DFT results

At the PBE+D3(BJ) level, SbAsS3 [#31] (remark: doubtful: the cell and its end members may not have kept one structure) shows a Sb2S3–As2S3 mixing energy (Pnma endmembers as reference) of 17.63 meV atom⁻¹.